clean (0001) surface of the β polymorph of Si3N4, band of the antisymmetric Si-N stretch of N bonded to three Si (mixed with the skeletal bend at Si bonded to three C and N; the higher in wavenumber of 2 such; one mode per cell) at the reacting site after the step SiMe3(NMe2) → SiMe3* + NMe2*, 1.5 nm² surface cell by r²SCAN+rVV10 (remark: the product may have lower forms) → mean bond distance of the stretching bonds 1.749 Å, bond-parallel Cartesian force constant k∥ between the two bonded atoms 14.8 eV/Å², relative weight of the specified vibration in the band 57 %